r²SCAN run on TaRh2Zn (I4/mmm) finished: Drude plasma frequency in the a direction = 2.5 eV, ω_p (E ∥ c) = 7.9 eV
PBEsol+SOC run on BaIrAl2 (Cmcm) finished: unscreened plasma frequency = 3.2 eV, v_F,rms = 0.43 ×10⁶ m/s, N_↑(E_F) + N_↓(E_F) = 0.49 per eV per atom, electron-phonon coupling parameter λ_ep = 0.42, electron–phonon transport coupling constant λ_tr = 0.42, median phonon energy weighted by α_tr²F(ω)/ω = 12 meV
r²SCAN run on Nb2VC2 (C2/m) finished: unscreened plasma frequency = 3.8 eV, v_F,rms = 0.42 ×10⁶ m/s, N_↑(E_F) + N_↓(E_F) = 0.40 per eV per atom, electron-phonon coupling parameter λ_ep = 0.37, electron–phonon transport coupling constant λ_tr = 0.38, median phonon energy weighted by α_tr²F(ω)/ω = 26 meV
PBEsol+SOC run on BaSn5 (P6/mmm) finished: unscreened plasma frequency = 6.1 eV, v_F,rms = 0.97 ×10⁶ m/s, logarithmic average phonon frequency ω_log = 6.9 meV, Allen–Dynes root-mean-square phonon frequency ω_2 = 8.6 meV, Eliashberg function moment 2∫ω α²F(ω) dω = 61 meV², median phonon energy weighted by α²F(ω)/ω = 6.0 meV
r²SCAN run on white tin (Sn) finished: unscreened plasma frequency = 9.1 eV, v_F,rms = 1.40 ×10⁶ m/s, N_↑(E_F) + N_↓(E_F) = 0.44 per eV per atom, electron-phonon coupling parameter λ_ep = 0.78, electron–phonon transport coupling constant λ_tr = 0.76, median phonon energy weighted by α_tr²F(ω)/ω = 9.9 meV [expt.: electron–phonon coupling constant = 0.6 (by McMillan's formula)]
PBEsol+SOC run on ScOsGe (P-62m) finished: unscreened plasma frequency = 2.4 eV, v_F,rms = 0.34 ×10⁶ m/s, N_↑(E_F) + N_↓(E_F) = 0.30 per eV per atom, electron-phonon coupling parameter λ_ep = 0.37, electron–phonon transport coupling constant λ_tr = 0.52, median phonon energy weighted by α_tr²F(ω)/ω = 16 meV
PBEsol+SOC run on ZrPtAl (P-62c) finished: Drude plasma frequency in the a direction = 1.1 eV, ω_p (E ∥ c) = 2.7 eV
r²SCAN run on Ni5Al3 (Cmmm) finished: Drude plasma frequency in the a direction = 4.6 eV, plasma energy ħω_p in the b direction = 3.4 eV, ω_p (E ∥ c) = 4.3 eV
PBEsol+SOC run on YScAu4 (P4/mmm) finished: unscreened plasma frequency = 4.3 eV, v_F,rms = 0.62 ×10⁶ m/s, logarithmic average phonon frequency ω_log = 11 meV, Allen–Dynes root-mean-square phonon frequency ω_2 = 15 meV, Eliashberg function moment 2∫ω α²F(ω) dω = 41 meV², median phonon energy weighted by α²F(ω)/ω = 9.6 meV
r²SCAN run on BaCuAl2 (Cmcm) finished: unscreened plasma frequency = 4.2 eV, v_F,rms = 0.58 ×10⁶ m/s, N_↑(E_F) + N_↓(E_F) = 0.47 per eV per atom, electron-phonon coupling parameter λ_ep = 0.43, electron–phonon transport coupling constant λ_tr = 0.42, median phonon energy weighted by α_tr²F(ω)/ω = 17 meV